DFT results

When a film of Ag(100) on YSF(10-10) is calculated with r²SCAN+rVV10, the shortest interfacial contact distance is 2.50 Å and the interfacial dipole energy is 0.349 eV.

We ran r²SCAN+rVV10 with HSE06 band edges on Al(111)/Ag3PS4(010) (remark: this method failed a lab check: a barrier's change between two metals on one substrate) and found that its E_c − E_F at the interface is 0.968 eV and its E_F − E_v at the interface is 1.33 eV.

When I-4 ZnIn2Te4(100) on Fm-3m LiI(100) is calculated with r²SCAN+rVV10 with HSE06 band edges, the VBO (ZnIn2Te4 relative to LiI) is 0.389 eV and the CBO (ZnIn2Te4 relative to LiI) is -3.13 eV.

When a film of KPrS2(10-14) on SnO2(101) is calculated with r²SCAN+rVV10, the separation work is 0.953 J/m^2, the shortest interfacial contact distance is 2.40 Å and the interfacial dipole energy is -1.72 eV.

We ran r²SCAN+rVV10 on Pnma Pt2Ge3(001) on Pm-3n V3Si(100) and found that its separation work is 3.44 J/m^2, its shortest interfacial contact distance is 2.41 Å and its junction contact potential is 0.954 eV.

When Fm-3m ScN(100) on I4/mmm Ba2HfS4(001) is calculated with r²SCAN+rVV10 with HSE06 band edges, the VBO (ScN relative to Ba2HfS4) is 1.31 eV and the CBO (ScN relative to Ba2HfS4) is 0.614 eV.

When P21/m TaSe3(001) on P-3m1 HfSe2(0001) is calculated with r²SCAN+rVV10 (remark: this method failed a lab check: work of separation), the separation work is 0.269 J/m^2.

We ran r²SCAN+rVV10 on Pb(111) on SrO-ended SrTiO3(001) (cubic perovskite structure) and found that its interfacial distance is 3.02 Å.

Measurements on Ag on ZrO2 find a work of adhesion of 0.43 J/m² (liquid metal). We ran r²SCAN+rVV10 on ZrO2(101) (tetragonal zirconia type) with an Ag(111) overlayer (remark: this method failed a lab check: a work of adhesion's change between two substrates) and found that its ideal work of separation (W_sep) is 0.670 J/m^2, its W_ad (capped at 2γ_metal) is 0.667 J/m^2 and its contact angle is 117 deg.

When Cm InGa3N4(010) [wurtzite (11-20)] on Pna21 MgGeN2(010) is calculated with r²SCAN+rVV10, the separation work is 4.11 J/m^2, the shortest interfacial contact distance is 1.86 Å and the interfacial dipole energy is 0.492 eV.

When R-3m Bi2Te2Se(0001) on Fd-3m Si(111) is calculated with r²SCAN+rVV10 with HSE06 band edges, the VBO (Bi2Te2Se relative to Si) is 0.154 eV and the CBO (Bi2Te2Se relative to Si) is -0.665 eV.

We ran r²SCAN+rVV10 on a film of bcc W(110) on BeS(110) (remark: this method failed a lab check: work of separation) and found that its separation work is 1.88 J/m^2.

When a CaI2/InSe van der Waals heterostructure is calculated with r²SCAN+rVV10, the E_bind is 9.01 meV/Å², the interlayer distance is 3.70 Å and the interface dipole potential step is -0.0472 eV.

We ran DFT-r2SCAN on the BeTe(001)/Ta interface and found that its interfacial energy is 1.14 J/m^2.

When a film of tetragonal BaTiO3(100) on CaS(100) is calculated with r²SCAN+rVV10, the separation work is 1.78 J/m^2, the shortest interfacial contact distance is 2.43 Å and the interfacial dipole energy is 0.351 eV.

When P42/mnm Ti2N(111) on P-4m2 AlInAs2(112) [zincblende (110)] is calculated with r²SCAN+rVV10, the shortest interfacial contact distance is 2.48 Å and the interfacial dipole energy is 0.0850 eV.

We ran r²SCAN+rVV10 on a film of Pt(111) on TaIr3(111) and found that its separation work is 5.20 J/m^2, its shortest interfacial contact distance is 2.73 Å and its junction contact potential is 0.453 eV.

We ran r²SCAN+rVV10 with HSE06 band edges on InOBr on MoSi2N4 and found that its CBO (InOBr relative to MoSi2N4) is -0.755 eV.

When Im-3m Ta(110) on I-42d CuGaSe2(101) is calculated with r²SCAN+rVV10 (remark: this method failed a lab check: work of separation), the separation work is 2.52 J/m^2.

We ran r²SCAN+rVV10 on a film of Al(100) on AgAlSe2(110) (remark: this method failed a lab check: work of separation) and found that its separation work is 0.734 J/m^2.

When a film of Bi2GeTe4(0001) on RbAgO(110) is calculated with r²SCAN+rVV10 with HSE06 band edges, the VBO (Bi2GeTe4 relative to RbAgO) is 0.0398 eV and the CBO (Bi2GeTe4 relative to RbAgO) is -2.50 eV.

We ran r²SCAN+rVV10 with HSE06 band edges on Fdd2 Sr3P4(100) on P63/mmc MoSe2(0001) and found that its VBO (Sr3P4 relative to MoSe2) is 0.207 eV and its CBO (Sr3P4 relative to MoSe2) is 0.307 eV.

When a film of Nb4AlC3(0001) on Mg(0001) is calculated with r²SCAN+rVV10, the separation work is 3.17 J/m^2, the shortest interfacial contact distance is 3.06 Å and the junction contact potential is 0.719 eV.

When 1L HfSe2 on a Nb(110) electrode is calculated with r²SCAN+rVV10 with HSE06 band edges (remark: this method failed a lab check: a barrier's change between two contacts, against spectra), the E_c − E_F at the interface is 0.184 eV and the E_F − E_v at the interface is 0.952 eV.